DFT results

We ran WC on Cd<sub>2</sub>SSe in R3m ((0001) in-plane biaxial strain of +1.5%, no out-of-plane cell relaxation) and found that its m<sub>h</sub>* (harmonic average over directions) is 0.178 m_e.